Simulation summary

According to r²SCAN, Co2Np (space group R3m, no. 160) has an ε″ (interband, 0.5 eV) of 95, an ε″ (interband, 0.75 eV) of 71, an ε″ (interband, 1 eV) of 56, an ε″ (interband, 1.25 eV) of 48, an ε″ (interband, 1.5 eV) of 38 and an ε″ (interband, 2 eV) of 31.
At the r²SCAN level, CaZn2Al2 (space group I4/mmm) shows an average QTAIM charge of Ca of 1.38 e, an average QTAIM charge of Zn of -1.35 e and an average QTAIM charge of Al of 0.66 e.
According to r2SCAN+U, V2LiO5 (space group Pnma, no. 62) has a modulus of elasticity in shear of 36.0 GPa, an E of 93.0 GPa, a Poisson's coefficient ν of 0.29, a mass density of 3.39 g/cm³, a bulk modulus of 68.6 GPa and a universal elastic anisotropy (A_U) of 1.2.
At the r²SCAN level, ZnLa6Ge (space group I4/mmm, no. 139) shows a computed band gap of 0.0 eV.